DFT results

TiTaWAl (space group P4mm), (110) surface, 6.9 Å film; r2SCAN; mean nearest-neighbor separation 2.719 Å; z_max − z_min of the slab's atomic positions 4.912 Å; shortest interatomic distance 2.680 Å